Calculated properties

Sr₃Fe₂RuO₉ (#164) by r2SCAN+U -> mean Bader basin volume (Sr) 15.5 Å³, mean Bader basin volume (Fe) 6.9 Å³, mean Bader basin volume (Ru) 9.3 Å³, mean Bader basin volume (O) 12.1 Å³
C₂₂H₂₄Cl₂Cu₂F₂N₄O₁₂ (#2) by r2SCAN+rVV10 -> mean Bader basin volume (F) 16.1 Å³
NbPS (Immm) by r²SCAN -> mean Bader basin volume (Nb) 12.2 Å³, mean Bader basin volume (P) 17.5 Å³, mean Bader basin volume (S) 19.3 Å³
Ba₂Cu₂GaF₁₂ (#2) by r²SCAN -> mean Bader basin volume (Ba) 23.3 Å³, mean Bader basin volume (Cu) 7.6 Å³, mean Bader basin volume (Ga) 6.4 Å³, mean Bader basin volume (F) 12.9 Å³
Pd₃AgB (#221) by r²SCAN -> mean Bader basin volume (Pd) 16.2 Å³, mean Bader basin volume (Ag) 17.0 Å³, mean Bader basin volume (B) 6.3 Å³
Pd₇SnSi₂ (#139) by r²SCAN -> mean Bader basin volume (Pd) 17.0 Å³, mean Bader basin volume (Sn) 16.0 Å³, mean Bader basin volume (Si) 10.2 Å³
ScCu₄ZnGa₂ (#166) by r²SCAN -> mean Bader basin volume (Sc) 10.9 Å³, mean Bader basin volume (Cu) 14.5 Å³, mean Bader basin volume (Zn) 12.3 Å³, mean Bader basin volume (Ga) 15.7 Å³
LaNiRhGaSn (#129) by r²SCAN -> mean Bader basin volume (La) 21.7 Å³, mean Bader basin volume (Ni) 17.0 Å³, mean Bader basin volume (Rh) 20.7 Å³, mean Bader basin volume (Ga) 17.2 Å³, mean Bader basin volume (Sn) 20.9 Å³
ordered CaHf₀.₅Ti₀.₅N₂ (#10) by r²SCAN -> mean Bader basin volume (Ca) 11.3 Å³, mean Bader basin volume (Hf) 10.5 Å³, mean Bader basin volume (Ti) 7.9 Å³, mean Bader basin volume (N) 14.3 Å³
Ca2YAg9 (R-3m) by r²SCAN -> mean Bader basin volume (Ca) 15.0 Å³, mean Bader basin volume (Y) 19.0 Å³, mean Bader basin volume (Ag) 22.6 Å³
RaPt₂O₆ (#162) by r²SCAN -> mean Bader basin volume (Ra) 30.1 Å³, mean Bader basin volume (Pt) 12.1 Å³, mean Bader basin volume (O) 14.6 Å³
Zr₂Ni₃AuAl₂ (#156) by r²SCAN -> mean Bader basin volume (Zr) 13.7 Å³, mean Bader basin volume (Ni) 18.1 Å³, mean Bader basin volume (Au) 25.5 Å³, mean Bader basin volume (Al) 8.3 Å³
Na₂Ra₂UO₂S₄ (#2) by r²SCAN -> mean Bader basin volume (Na) 9.7 Å³, mean Bader basin volume (Ra) 30.5 Å³, mean Bader basin volume (U) 16.1 Å³, mean Bader basin volume (O) 15.5 Å³, mean Bader basin volume (S) 35.4 Å³
TaCo₂Pd (#123) by r²SCAN -> mean Bader basin volume (Ta) 12.7 Å³, mean Bader basin volume (Co) 11.8 Å³, mean Bader basin volume (Pd) 15.7 Å³
Ca2MgPd4Si3 (P-4m2) by r²SCAN -> mean Bader basin volume (Ca) 13.5 Å³, mean Bader basin volume (Mg) 6.1 Å³, mean Bader basin volume (Pd) 23.7 Å³, mean Bader basin volume (Si) 17.6 Å³
CaLa₂ScSe₄ (#10) by r2SCAN+rVV10 -> mean Bader basin volume (Ca) 13.2 Å³, mean Bader basin volume (La) 23.5 Å³, mean Bader basin volume (Sc) 12.2 Å³, mean Bader basin volume (Se) 32.5 Å³
Zr₄Zn₂S (#12) by r²SCAN -> mean Bader basin volume (Zr) 17.6 Å³, mean Bader basin volume (Zn) 22.3 Å³, mean Bader basin volume (S) 20.9 Å³
Li₂PdP₄O₁₂ (#2) by r²SCAN -> mean Bader basin volume (Li) 3.2 Å³, mean Bader basin volume (Pd) 19.5 Å³, mean Bader basin volume (P) 2.8 Å³, mean Bader basin volume (O) 15.9 Å³
Sc5ZrAl3 (P63/mcm) by r²SCAN -> mean Bader basin volume (Sc) 13.7 Å³, mean Bader basin volume (Zr) 21.3 Å³, mean Bader basin volume (Al) 33.4 Å³
Mg₅GeBr₁₂ (#12) by r2SCAN+rVV10 -> mean Bader basin volume (Mg) 5.9 Å³, mean Bader basin volume (Ge) 17.1 Å³, mean Bader basin volume (Br) 36.5 Å³
Mg₄AgAu₂ (#166) by r²SCAN -> mean Bader basin volume (Mg) 6.7 Å³, mean Bader basin volume (Ag) 25.0 Å³, mean Bader basin volume (Au) 41.4 Å³
Ra₂Cu₂VF₁₂ (#2) by r2SCAN+U -> mean Bader basin volume (Ra) 27.0 Å³, mean Bader basin volume (Cu) 8.8 Å³, mean Bader basin volume (V) 6.4 Å³, mean Bader basin volume (F) 13.5 Å³
V₁₂AlSb₃ (#47) by r²SCAN -> mean Bader basin volume (V) 12.6 Å³, mean Bader basin volume (Al) 13.5 Å³, mean Bader basin volume (Sb) 22.6 Å³
LaNi₃Zn₉ (#12) by r²SCAN -> mean Bader basin volume (La) 20.6 Å³, mean Bader basin volume (Ni) 13.6 Å³, mean Bader basin volume (Zn) 14.3 Å³
TaMoGa (#107) by r²SCAN -> mean Bader basin volume (Ta) 15.7 Å³, mean Bader basin volume (Mo) 17.6 Å³, mean Bader basin volume (Ga) 15.2 Å³
HoCu4Ag (F-43m) by r²SCAN -> mean Bader basin volume (Ho) 14.8 Å³, mean Bader basin volume (Cu) 13.6 Å³, mean Bader basin volume (Ag) 18.7 Å³
Fe3RhIr6 (P21/m) by r²SCAN -> mean Bader basin volume (Fe) 9.4 Å³, mean Bader basin volume (Rh) 13.0 Å³, mean Bader basin volume (Ir) 15.8 Å³
Sc₆AsS₄ (#63) by r²SCAN -> mean Bader basin volume (Sc) 12.2 Å³, mean Bader basin volume (As) 32.6 Å³, mean Bader basin volume (S) 24.5 Å³
La₂Pd₄Al₅ (#69) by r²SCAN -> mean Bader basin volume (La) 22.3 Å³, mean Bader basin volume (Pd) 27.1 Å³, mean Bader basin volume (Al) 12.2 Å³
Na₃Al(BO₃)₂ (#164) by r²SCAN -> mean Bader basin volume (Na) 8.5 Å³, mean Bader basin volume (Al) 3.2 Å³, mean Bader basin volume (B) 1.6 Å³, mean Bader basin volume (O) 15.8 Å³
Y₃CuGeSe₇ (#173) by r²SCAN -> mean Bader basin volume (Y) 15.5 Å³, mean Bader basin volume (Cu) 14.5 Å³, mean Bader basin volume (Ge) 14.3 Å³, mean Bader basin volume (Se) 29.5 Å³
LaNi6Ge4 (P-6m2) by r²SCAN -> mean Bader basin volume (La) 19.4 Å³, mean Bader basin volume (Ni) 12.4 Å³, mean Bader basin volume (Ge) 15.0 Å³